Calculations on a Cl atom (bonded to Ga of the surface) of reacted HCl (split into Cl (on Ga) and H (on As)) on bare (110) face of GaAs (coverage 0.74 per nm²) with HSE06 ΔSCF on r²SCAN+rVV10 geometries (remark: not checked against measurements; other products may be lower) yield a Cl 2p3/2 core-level shift with respect to H-bound Cl in gaseous HCl of -4.80 eV.